crystal, space group, case, method, result
MgLaAu2Zn2(10-10) surface, "P-3m1, No. 164", t_film = 15.5 Å, r²SCAN, electronic density of states near the Fermi level (within about 0.2 eV) 0.588 states/eV per atom
Ba2Pt6AlP(11-20) surface, "R-3m, No. 166", t_film = 6.5 Å, r²SCAN, specific surface energy 1.08 J/m^2